Computed values

| compound | symmetry | functional | remark | energy of mixing from LiSrN and LiPbN in the P42/mmc structure [meV/atom] |
|---|---|---|---|---|
| Li₂SrPbN₂ | Fmmm | DFT-LDA | doubtful: it includes the strain energy of another functional's geometry | -14.70 |